At the PBEsol+D3 level, CsRbIn2Br6 in Cm (remark: doubtful: it includes the strain energy of another functional's geometry) shows a mixing enthalpy with respect to Imm2 CsInBr3 and Imm2 RbInBr3 of -4.766 meV per atom.